Simulation summary

ordered Sn₀.₅Ge₀.₂₅Si₀.₂₅O₂ (P2/m); PBEsol (remark: doubtful: the cell and its end members may not have kept one structure); Ge₃SiO₈–Sn₃SiO₈ mixing energy (P2/m endmembers as reference) 25.47 meV/atom
Ge2 La1 Pd1(0 0 1) surface (Cmcm), 8.8 Å film; r2SCAN; surface energy 1.0 J m⁻²
La5 Sb8 Y3 (R3̄m), v_La (q = 0) defect (site 3 of 3), 32-atom cell, from the pure elements; vdW-DF3-opt2 (remark: doubtful: it includes the strain energy of another functional's geometry); E_f 5.5 eV
O3 Sr1 Tc1(1 0 0) surface (C2/m), 12.2 Å film; r2SCAN; EA 2.9 eV
Cu2 Hg1 S1 Se3 Sn1 (Cm); HSE06; Cu₂HgSnSe₄–Cu₂HgSnS₄ mixing energy (I4̄2m endmembers as reference) 2.252 meV/atom
Ca1 Cl1 N1 Sr1(112̄0) surface (R3m), 7.5 Å film; HSE06; calculated bandgap energy 1.7 eV
chalcopyrite ZnGeAs2 (I-42d), Ir substituting for Zn, 1 in 8; HSE06 (remark: doubtful: it includes the strain energy of another functional's geometry); energy of substitution 1.7 eV
B4 Co4 Mg1 Sc1 (P4/mmm), B_Co (q = 0) defect, 40-atom cell, from the pure elements; r2SCAN+rVV10; E_f 1.5 eV